compound, space group, theory, result
Zn4LaSr, Imm2, DFT-r2SCAN, shear modulus μ 15.2 GPa; E 40.6 GPa; Poisson's coefficient ν 0.34; calculated density 5.89 g/cc; bulk modulus 39.5 GPa; universal elastic anisotropy index 1.4
Sr2Ag2In, P4/mbm, DFT-r2SCAN, plasma frequency ωp 4.21 eV; root-mean-square Fermi velocity 5.71 ×10⁵ m/s; ρλ 17.6 ×10⁻¹⁶ Ω m²; smallest principal plasma frequency 4.12 eV; highest plasma frequency ωp in any direction 4.38 eV; best-axis ρλ 15.9 ×10⁻¹⁶ Ω m²
2H-TaLiSe2, -, DFT-r2SCAN, mn* parallel to the (001) plane 0.61 m₀; me* along c 0.39 m₀
Bi4Ti3O12 (BIT), Cc, DFT-r2SCAN, hole effective mass along b 2.5 m₀; hole mass parallel to the c-axis 5.0 m₀